Calculated properties

compound, theory, closest W-W approach [angstrom]
the Σ17 (530)[001] symmetric tilt grain boundary in bcc W, r2SCAN meta-GGA, 2.49